Calculated properties

Calculations on Hf3As2Se9 in P31m, trigonal (carriers: electrons) with DFT-HSE06 yield a me* (HSE06, lightest direction) of 0.34 m_0, a me* (HSE06, heaviest direction) of 33.3 m_0, an assured m*_DOS,e (HSE06) of 3.04 m_0, a HSE06 Fermi surface complexity factor for electrons of 14.6, an assured electron complexity factor (HSE06) of 14.6 and a smallest HSE06 direct gap between the first and second conduction bands near the band edge of 0.34 eV.
With r2SCAN+U, we obtain for Cu5O2(PO4)2 in P-1 a density of 4.63 g/cc and a decomposition energy ΔEd (compound minus competing phases) of 4 meV atom⁻¹.
With DFT-r2SCAN, we obtain for LiCuH2 in R-3m a bulk modulus B of 38 GPa.
Calculations on La2FeMoO6 in P21/c, monoclinic with r2SCAN+U yield an elastic shear modulus of 73 GPa and an E-modulus of 192 GPa.
Calculations on WRh2 in P21/m, monoclinic with r2SCAN, intrinsic part, bands filled at 300 K yield a r²SCAN intrinsic SHC for a spin current polarized along its flow direction of 282 ħ/e S/cm and a σSH (r2SCAN) of 249 ħ/e S/cm.
Calculations on In4Ge4O13F in F-43m, cubic with DFT-r2SCAN yield a reflectance contrast between polarisations at 633 nm of 0 points, a mean interband contribution to Im ε between 800 and 2500 nm of 0.6, an average C_abs/V of a small sphere in water (λ = 700–1350 nm) of 11.7 μm² per μm³ and an average C_abs/V of a small sphere in water (λ = 400–700 nm) of 2.0 μm² per μm³.
With Boltzmann equation in r2SCAN, with Zn's mass set to 24.3, we obtain for Ca2ZnSiTe in P63/mmc, hexagonal (temperature: 300, mass of: Zn, mass: 24.3) an average frequency-normalised phonon broadening at 300 K from Boltzmann transport in r2SCAN with a modified mass for one element of 1.18 %, a relative coherence contribution to the lattice thermal conductivity at 300 K (BTE, r2SCAN, one element's mass changed) of 2.34 %, a four-phonon contribution to the total scattering rate of heat-carrying phonons at 300 K with one element's mass modified (BTE, r2SCAN) of 8.3 % and a phonon mean free path at 50% cumulative lattice thermal conductivity at 300 K (BTE, r2SCAN, one element's mass changed) of 24.0 nm.
With r2SCAN+rVV10, we obtain for TcGa2Sn in P21/c, monoclinic a calculated E_gap of 0.47 eV.
Calculations on the (1 1 0) surface plane of Ba5PdHf4O14 in P4/m, tetragonal with r2SCAN+rVV10 yield a surface energy of 1.72 J m⁻².
With DFT-HSE06, we obtain for GeSi3C4 in P-4m2, tetragonal a calculated direct band gap of 2.33 eV and a calculated SOC-corrected band gap of 2.23 eV.
In experiments on (SF3)(BF4) (phase not stated), the formation enthalpy is -2025 kJ/mol (298 K). Calculations on (SF3)(BF4) in Pnma, orthorhombic with HSE06+D3 yield an E_f of -2.30 eV per atom.
With DFT-HSE06, we obtain for Sc(OCN)(OH)2 in Cc, monoclinic an atomic volume of 12.7 Å³ per atom.
Calculations on ZnGa12As2Te13 in Cm, monoclinic with r2SCAN+rVV10 yield an elastic shear modulus of 21 GPa and an E-modulus of 52 GPa.
Calculations on the (10-1) surface of Cs2LiBiO3 in P21/m with DFT-r2SCAN yield a surface energy of 0.15 J m⁻².
With DFT-r2SCAN, we obtain for the (110) surface of K2HgZn2GeTe6 in C2/c a surface energy of 0.23 J m⁻².
In experiments on InGaO3 (β-Ga2O3 type, C2/m), the band gap is 3.3 eV (approximate). With derived from HSE06 and from r2SCAN's bands fitted to HSE06's (with spin-orbit coupling), we obtain for InGaO3 in R-3, rhombohedral (temperature: 300, bands: hse06, carriers: electrons, doping: 19) a calculated SOC-corrected band gap of 3.42 eV.
With perturbation theory (r2SCAN), we obtain for Cu2BeSiSe4 in I-42m, tetragonal an electronic relative permittivity εel provided to AMSET of 7.9.
Calculations on LiPrTe in I4/mmm, tetragonal with isotropic Eliashberg theory in r2SCAN yield a superconducting Tc within the isotropic approximation to Eliashberg theory of 0.0 K.
Calculations on CdZnMn2O4 in I-4, tetragonal with r2SCAN+U yield a bulk modulus B of 123 GPa.
Calculations on Hf2MoTe2 in I4/mmm, tetragonal with r2SCAN+rVV10 yield an elastic shear modulus of 35 GPa and an E-modulus of 89 GPa.
Calculations on Sc2Si4O11 in C2/c, monoclinic with DFT-r2SCAN yield an elastic shear modulus of 65 GPa and an E-modulus of 164 GPa.
With r2SCAN, with independent particles, we obtain for TiW3Re4 in Im-3m, cubic an extinction coefficient k of the film at 365 nm of 3.20 and a refractive index n of the film at 365 nm of 3.65.
Calculations on MnGaAl2Sb3Se in R3m, rhombohedral with DFT-HSE06 yield a calculated E_gap of 1.27 eV.
With r2SCAN+rVV10, we obtain for the (1 1 1) surface plane of Cs2Te3 in Cmc21, orthorhombic a surface energy of 0.24 J m⁻².